Simulation summary

| crystal | system | theory | remark | change in work function on coating (the step in the vacuum level, with no band bending) [eV] |
|---|---|---|---|---|
| bare (-111)-oriented monoclinic ZrO2 surface | ordered monolayer of the sulfonic acid C4H10O3S (R-SO3H → RSO3* + H*, R = butyl, H* on a surface anion), areal density 4.51 nm⁻², 2-molecule supercell | r2SCAN+rVV10 on rev-vdW-DF2 geometries | this kind of calculation missed its lab check; such changes were mostly too negative | -0.79 |